DFT results

Pt12HfSc3 (space group P4/mmm, no. 123), neutral Sc vacancy defect (site 1 of 2), 32 atoms/cell; DFT (r2SCAN); density of states within about 0.4 eV of the Fermi level: 0.638 states/eV per atom